compound, case, functional, remark, result
"AlN(10-10), with one NH2 on each top Al and one H on each top N", "band of the torsion of NH2 bonded to Al (mixed with the wag of NH2 bonded to Al; rock of NH2 bonded to Al; one mode per cell) at the reacting site before the step N-H* + MoO2Cl2 → N-MoO2Cl* + HCl, 0.9 nm² cell", GGA-PBEsol, "not checked against measurements; less sure, as it couples to atoms that were held", "infrared intensity (per cell, field normal to the surface) 18 km/mol"
pristine (111) facet of Rh, "ordered monolayer of the phosphonic acid C2H7O3P (R-PO(OH)2 → RPO3H* + ½ H2, R = ethyl), 4.02 molecules/nm², 1 per cell", rev-vdW-DF2, -, mean number of bonds to the surface 2 per molecule; mean bond length from the molecule's O to the surface's Rh 2.12 Å
tetragonal SrTiO3, "Co incorporated on the Ti sublattice (CoTi), charge -1, spin 2, about C1 symmetry, nucleus: Ti with 6 O at 1.84 to 2.04 Å, 3.87 Å from the atom with the most spin, mean of 3 alike", PBEsol on HSE06 geometries, not checked against measurements; the ground state is unsure; some of the distortion may be the host's own, quadrupole coupling eQVzz/h of ⁴⁷Ti -10.1 MHz
intermediate in the aqueous cleavage of the Si-C bond of SiF3-CH2SiH3 (a cluster model of SiC or SiCO) by F⁻ with NH4⁺, "3 further explicit waters, etchant at 1 mol/L, its parts already together, associative path; at this point: adduct", ωB97M-V/SMD//B3LYP-D4, -, Si-C Wiberg bond order (bond to the leaving group) 0.70; intrinsic atomic orbital charge on the central Si 1.89 e; intrinsic atomic orbital charge on the leaving C -1.11 e; Si-O Wiberg bond order (new bond) 0.32
a-InGaZnO (In:Ga:Zn = 5:1:3), "In atom (with a share of the trapped electrons; neighbours O at 2.12, 2.18, 2.30 and 2.52 Å; nearest metal Zn at 3.11 Å; 3.77 Å from the defect) at interstitial H (charge -1; as a hydroxyl; nearest metals Zn at 2.5 Å, Zn at 2.8 Å, In at 2.8 Å, In at 2.8 Å and Zn at 2.8 Å)", r²SCAN, "not checked against measurements; a learned potential made the glass; it may ionize in a larger cell; metals trap two of the electrons, and in HSE06 such forms are almost never as stable as charge +1; includes a lasting rearrangement of the glass; without the cell's charged background, about 0.2 eV higher per unit of positive charge; with the core hole its sign may differ", initial-state In 1s binding-energy shift (relative to its element's mean in the defect-free film) 0.16 eV; initial-state In 1s binding-energy shift (relative to the same atom without the defect) -0.07 eV
CHC adlayer on Al-terminated D0₂₃ ZrAl3(110), slab area 1.47 × 10⁻¹⁴ cm² per cell, r2SCAN+rVV10//rev-vdW-DF2, not checked against measurements, "mean formation energy per adsorbate (0.7 per nm², against CH4(g) and H2(g)) 3.44 eV; mean formation energy per adsorbate (2.7 per nm², against CH4(g) and H2(g)) 3.32 eV; mean formation energy per adsorbate (4.1 per nm², against CH4(g) and H2(g)) 3.33 eV"
near-interface V_N–H defect in the Al2O3/GaN(0001) stack, "d = 1.5 Å into GaN, interface 1: Ga-polar GaN(0001)/Al2O3", r²SCAN, one site in one model; the passivant doesn't stay bonded at the defect; its depth differs with its charge; this method missed its lab check, O-H bond length (charge state +2) 0.972 Å; harmonic O-H stretch wavenumber (charge state +2) 3650 cm-1; anharmonic O-H stretch wavenumber (charge state +2) 3471 cm-1; harmonic O-D stretch wavenumber (charge state +2) 2657 cm-1; anharmonic O-D stretch wavenumber (charge state +2) 2561 cm-1
oxygen vacancy (V_O) in amorphous indium scandium oxide with In:Sc = 5:1, averaged over sites, r2SCAN + transition-state theory, a learned potential made the glass; not checked against measurements, "log10 of the lowest-barrier hop's rate per second (charge +2, the vacancy moves, at 100 °C) 5.0; log10 of the lowest-barrier hop's rate per second (charge +2, the vacancy moves, at 250 °C) 7.3; log10 of the lowest-barrier hop's rate per second (charge +2, the vacancy moves, at 400 °C) 8.6"
Ni(tmeda)Cl2* + Al* → Ni(tmeda)Cl* + AlCl* on the Ni(111) surface, tmeda: tetramethylethylenediamine, harmonic transition-state theory on optB88-vdW//rev-vdW-DF2, the same calculation in rev-vdW-DF2 missed its lab check on barriers; no saddle was found on the path; further bonds break past the saddle, "log10 of the forward rate constant in s⁻¹ (200 °C, per site at unit coverages) 12.5; log10 of the forward rate constant in s⁻¹ (300 °C, per site at unit coverages) 12.7; log10 of the forward rate constant in s⁻¹ (400 °C, per site at unit coverages) 12.9; log10 of the backward rate constant in s⁻¹ (300 °C, per site at unit coverages) -2.1"
amorphous In-Ga-Zn oxide (In:Ga:Zn = 1:2:1), "Ga atom (neighbours O at 1.87, 1.87, 1.89, 2.01 and 2.16 Å; nearest metal Zn at 2.83 Å; 2.48 Å from the defect) at an O vacancy (charge +2; the missing O was bonded to 2 Ga and 1 Zn; nearest metals Ga at 2.5 Å, Zn at 2.7 Å, Ga at 2.7 Å, Ga at 2.9 Å and Ga at 3.1 Å)", LAK ΔSCF on r2SCAN geometries, "not checked against measurements; a learned potential made the glass; without the cell's charged background, about 0.2 eV higher per unit of positive charge", core-level Ga 2p binding-energy shift (relative to its element's mean in the defect-free film) 0.78 eV
α-cristobalite SiO2(101) surface with 4.9 single silanol groups per nm², "band of the O-H stretch of OH bonded to Si (mixed with the O-H stretch of OH bonded to B and Hf; 2 modes per cell) at the reacting site after the step B-O-H* + HfCl4 → B-O-HfCl3* + HCl (earlier: BCl3 binds at O-H and loses Cl as HCl, then H2O replaces the grafted group's Cl with OH, releasing HCl (twice)), computational cell 1.6 nm² in area", rev-vdW-DF2, such values missed their lab check in r2SCAN+rVV10; the product may have lower forms, harmonic wavenumber (intensity-weighted mean) 3630 cm-1
sinoite (Si2N2O), "Cu incorporated on the Si sublattice (CuSi), net magnetization 1 μB (q = -2), 0 μB (q = -3)", DD-r2SCAN, such values missed their lab check, "relaxation energy (charge -2, from the geometry of charge -3) 0.85 eV; Huang Rhys factor (charge -2, from the geometry of charge -3) 17; effective phonon energy (charge -2, along the -2/-3 configuration coordinate) 41 meV; relaxation energy (charge -3, from the geometry of charge -2) 0.75 eV; Huang Rhys factor (charge -3, from the geometry of charge -2) 16; effective phonon energy (charge -3, along the -2/-3 configuration coordinate) 35 meV"